Compound	Symmetry	System	Functional	Remark	Result
bare NiAl(110)	-	surface Al atom (bonded to 6 Ni and 4 Al, and to F of the adsorbate; 0.1 Å above the adsorbate-free surface's top heavy atom; one of 2 alike) beside reacted F2 (split into 2 × F (on Al)), coverage 1.08 per nm²	RPBE ΔSCF on r2SCAN+rVV10 geometries	its lab check passed, but had no case like this; its calibration, in a metal, may not carry over; other products may be lower	Al 2p3/2 core-level binding energy relative to EF (calibrated against one experimental peak) 72.97 eV
one Mo atom adsorbed on a freestanding 1H-MoS2 monolayer bearing one upper-surface V_S, at 2% biaxial tension	-	where it lands from above	r2SCAN+rVV10	this method missed its lab check	height above the mid-plane of the sheet 1.90 Å
As2Se3 (arsenic(III) selenide)	No. 12	carbon in an interstitial position	hybrid DFT (HSE06)	a lower state may be missing; this method missed its lab check	minimum stable charge q_min -2 e
Si(100)-(2×1), with one OH and one H on each dimer, and every OH on the same side of the row	-	Cl atom (in Cl2HSi; bonded to Si; one of 2 alike) of reacted SiHCl3 (split into Cl2H2OSi (with OH from the slab, with no bond to the surface) and Cl (on Si)), coverage 0.85 per nm²	r2SCAN ΔSCF on r2SCAN+rVV10 geometries	not checked against measurements; other products may be lower	Cl 2p3/2 core-level shift with respect to Si-bound Cl in gaseous SiHCl3 -1.97 eV; Cl 2p3/2 XPS shift due to initial-state effects, relative to Si-bound Cl in SiHCl3 vapor -0.89 eV; final-state component ΔE_final of the Cl 2p3/2 shift from Cl bonded to Si in SiHCl3 gas -1.08 eV
the gas-phase dissociation GaMe2(NC4H8) → GaMe2 + NC4H8	-	ligand: pyrrolidino	ωB97M-V//ωB97X-D3(BJ)	not checked against measurements	bond dissociation energy D_0 3.35 eV
cubic indium monophosphide	No. 216	substitutional germanium impurity at the indium site, charge +1, no free-carrier scattering	r2SCAN + T-matrix and Boltzmann transport	this method missed its lab check on dopants that give free carriers; the defect's scattering is probably a little low	lattice thermal conductivity at 300 K for a defect concentration of 1 × 10¹⁷ cm⁻³ 64.1 W/m-K; 300 K lattice thermal conductivity at a defect density of 1E18 cm-3 63.5 W/m-K; lattice thermal conductivity at 300 K for a defect concentration of 1 × 10¹⁹ cm⁻³ 57.8 W/m-K; lattice contribution to the thermal conductivity at 300 K with 1 × 10²⁰ defects per cm³ 36.5 W/m-K; lattice thermal conductivity κL (300 K, 1e21 defects/cm³) 16.2 W/m-K
gas-phase dissociation GeMe2F → GeMe2 + F	-	-	ωB97M-V//ωB97X-D3(BJ)	not checked against measurements; a structure keeps a stray imaginary mode	bond dissociation energy D_0 4.30 eV
gas-phase protolysis RuCp2 + CH3OH → Ru(CH3O)Cp + CpH	-	-	ωB97X-D3(BJ)	-	S(TS) − S(separated reactants) at 298 K and 1 bar on the singlet spin surface -144.5 J/(mol K); ZPE contribution to ΔH‡ relative to the separated reactants on the singlet surface -9.8 kJ/mol
atomic O adsorbed on chlorinated α-Al2O3(0001), with 5.1 terminal Cl and 5.1 bridging OH per nm²	-	coverage 0.73 per nm², reacted: OCl (with Cl from the surface, on Al)	HSE06-D3//r2SCAN+rVV10	not checked against measurements; other products may be lower	reaction energy for chemisorption from the gas, with reaction at the surface (negative = exothermic) -2.38 eV
α-quartz silicon(IV) oxide	No. 154	platinum in an interstitial position, net spin 1 μB at charge +1 and 0 μB at charge 0	hybrid DFT (HSE06)	such barriers missed their lab check, and real ones can be far lower	Marcus barrier for conduction-band electron capture by the +1 charge state 1.01 eV; classical h⁺ capture barrier (CCD curve crossing, q_initial = 0) 1.14 eV; Marcus barrier for hole capture in charge state 0 0.59 eV
oxygen–tin neutral-atom pair in isolation	-	lowest electronic state found, classical scattering by the repulsive part of the potential, by centre-of-mass energy	scalar-relativistic MP2	not checked against measurements	momentum-transfer cross section at 100 eV 3.07 Å²; momentum-transfer cross section at 300 eV 1.80 Å²; momentum-transfer cross section at 1000 eV 0.891 Å²; momentum-transfer cross section at 3000 eV 0.405 Å²
SnCl2(NH2)⁺ + Cl + 2e⁻ channel in electron ionization of gaseous SnCl3(NH2)	-	-	B2GP-PLYP-D3(BJ)//ωB97X-D3(BJ)	not checked against measurements	thermochemical reaction threshold ΔE(0 K) 11.54 eV
H-capped GaP(001)-2×2	-	reaction Ga(CH3)3(g) + H* → Ga(CH3)2* + CH4(g) (exchange with a surface group; the molecule's C atom bonds to the surface group's H atom, and the rest of the molecule stays on the surface) at a surface P atom, one H on each dimer, 1.18 nm² cell	transition-state theory on HSE06-D3(BJ)//r2SCAN+rVV10	not checked against measurements	log10 of the gas-surface reaction rate in s⁻¹ per free site at a reactant gas pressure of 1 Torr and 400 °C -1.2; log10 of the gas-surface reaction rate in s⁻¹ per free site at a reactant gas pressure of 1 Torr and 550 °C -0.9; log10 of the gas-surface reaction rate in s⁻¹ per free site at a reactant gas pressure of 1 Torr and 700 °C -0.7; log k (base 10, s⁻¹) referenced to the adsorbed state, T = 400 °C 3.9; log k (base 10, s⁻¹) referenced to the adsorbed state, T = 550 °C 5.4; log k (base 10, s⁻¹) referenced to the adsorbed state, T = 700 °C 6.5
rutile tin(IV) oxide	No. 136	substitutional phosphorus impurity at the tin site, charge +1, no free-carrier scattering, averaged over directions	r2SCAN + T-matrix and Boltzmann transport	this method missed its lab check on dopants that give free carriers; the defect's scattering is probably a little low	lattice thermal conductivity at 300 K for a defect concentration of 1 × 10¹⁷ cm⁻³ 47.1 W/m-K; 300 K lattice thermal conductivity at a defect density of 1E18 cm-3 47.0 W/m-K; lattice thermal conductivity at 300 K for a defect concentration of 1 × 10¹⁹ cm⁻³ 45.4 W/m-K; lattice contribution to the thermal conductivity at 300 K with 1 × 10²⁰ defects per cm³ 36.0 W/m-K; lattice thermal conductivity κL (300 K, 1e21 defects/cm³) 17.9 W/m-K
gaseous Ge(SiCl3)Cl3	-	name: trichloro(trichlorosilyl)germane	PBE0-D3(BJ)//ωB97X-D3(BJ)	-	vertical ionisation energy (VIE) 10.42 eV
the gas-phase dissociation AuMe(CO) → Au(CO) + CH3	-	-	ωB97M-V//ωB97X-D3(BJ)	not checked against measurements	bond dissociation energy D_0 3.49 eV
gaseous SiH(OH)	-	name: hydrido(hydroxo)silicon	ωB97M-V without VV10//ωB97X-D3(BJ)	not checked against measurements	electronic contribution to the mean static polarizability 5.63 Å^3
third transition state in the aqueous cleavage of the Si-N bond of Si(OPO(OH)2)(OH)2-NHSiH3 (a cluster model of nitride in phosphoric acid) by F⁻	-	3 further explicit waters, etchant at 1 mol/L, associative path; at this point: Si-N breaks	ωB97M-V/SMD//B3LYP-D4	-	Si–N(leaving group) Wiberg bond index 0.12; IAO atomic charge at the Si centre 1.97 e; IAO charge on the leaving N -1.01 e
fourth transition state in the aqueous cleavage of the Si-N bond of Si(NH2)3-NHSi(NH2)3 (a cluster model of silicon nitride) by HF with H3O⁺	-	3 further explicit waters, etchant at 1 mol/L, its parts already together, associative path; at this point: H transfer	B3LYP-D4/C-PCM	-	Si–N(leaving group) distance 1.802 Å; modulus of the imaginary frequency ωi 701 cm-1
low-density a-InGaZnO4 model with ρ = 5.53 g·cm⁻³	-	Zn atom (bonded to 4 O; 3.42 Å from the defect) at an O vacancy holding one H (charge +1; as H on metal; the missing O was bonded to 3 Ga and 1 Zn; nearest metals Ga at 2.1 Å, Zn at 2.2 Å, Ga at 2.4 Å, Ga at 2.5 Å and Ga at 3.1 Å)	DFT (r2SCAN)	such values missed their lab check; a learned potential made the glass; the structure isn't a minimum in HSE06	C_Q(⁶⁷Zn) -26.5 MHz; asymmetry parameter of the nuclear quadrupole interaction 0.67
WSi2 (tungsten silicide)	No. 139	W vacancy at the (110) stacking fault, with a shift of 1/4[1-11]	RPBE on r2SCAN geometries	not checked against measurements	segregation energy at the site closest to the fault plane (negative = bound) 0.066 eV; segregation energy at the lowest-energy site near the fault (negative = bound) -0.385 eV
short-circuited NiSi2(111)/Al0.67Sc0.33N(0001)/NiSi2(111) capacitor with a wurtzite film and Si-terminated electrodes	-	8 cation planes thick, ordered alloy with zigzag chains of the rarer cation, fluorite-type NiSi2 strained to fit the film, abrupt single-domain model, polarized from bottom to top, with one N moved from the film's outermost layer into the electrode at the top interface, one per 83 Å², neutral cell	r2SCAN+rVV10	not checked against measurements; includes the electrode's rearranging	net energy of relocating that N atom into the electrode 4.77 eV
aqueous reaction with reactants Br2 and InCl2(SbH2)(H2O) and products SbH2Br and InBrCl2(H2O)	-	undissociated molecules at 1 mol/L in pure water, no explicit solvent	r2SCAN-D4/SMD//B3LYP-D4	checked against only a few measurements	ΔG of reaction (25 °C) -214.4 kJ/mol
cyclo[C(CHCH3)CCHCHCH] adsorbed on Si-terminated NiSi2(111)	-	-	rev-vdW-DF2	this method missed its lab check	ΔEf [CH4(g)/H2(g) reference] 6.89 eV